DFT results

| Formula | Symmetry | System | Method | Result |
|---|---|---|---|---|
| KNaTeBr₆ | P312, no. 149 | (11-20) face, slab thickness = 3.7 Å | PBEsol | γ_surf 0.24 J m⁻² |
| La₂TiRh₄Si₃ | C222, no. 21 | - | SOGGA | density of states N(E) averaged over approximately E_F ± 0.4 eV 0.695 states/eV per atom |